{"formula": "interfacial B at coincident W(001)/TiN(001)", "case": "A = 0.80 nm² per solute, coincidence lattice of 8:9 surface meshes, azimuthal rotation 45°, TiN strained by -0.2% and -0.2%", "xc": "RPBE", "remark": "not checked against measurements; an idealized interface, with no sites tried inside the TiN", "solute trapping energy at the most stable trap site relative to an interstitial site in bulk W, negative if trapped [eV]": -3.80}
{"formula": "amorphous Al2O3 with 7.2×10¹⁴ OH/cm²", "case": "reaction C3H9Si* + H2 → C3H10Si + H* at a full inhibitor layer of (diethylamino)trimethylsilane (bound by SiMe3(NEt2) + H* → SiC3H9* + C4H11N; 2.7 per nm²), 1.11 nm² surface unit cell", "xc": "HSE06-D3(BJ)//r²SCAN+rVV10", "remark": "r2SCAN+rVV10 missed its lab check on layers' densities and losses; one patch of a glass that a learned potential made; the slab has a lower form", "barrier height measured from the adsorbed state [eV]": 2.16, "transition-state energy relative to the separated reactants [eV]": 2.08, "reaction energy with the products still adsorbed, referenced to the separated reactants [eV]": 0.98, "overall energy change of reaction from isolated reactants to isolated products [eV]": 1.39, "desorption energy E_des of the gas-phase product [eV]": 0.40}
{"formula": "gas-phase adduct of NbCl5 with SiH3N(CH3)2 preceding ligand exchange to Nb(N(CH3)2)Cl4 and SiH3Cl", "case": "spin multiplicity 1", "xc": "ωB97X-D3(BJ)", "r_Si–Cl (bond formed during the reaction) [angstrom]": 3.11, "Mayer bond index of the Si-Cl bond that the reaction creates": 0.08}
{"formula": "zb-Al0.83Sc0.17N:La with La on 4.17% of cation sites", "case": "stress-free, Al38Sc8La2N48 SQS supercell, one configuration", "xc": "DFT-PBEsol", "remark": "not checked against measurements", "cell length a [angstrom]": 4.502}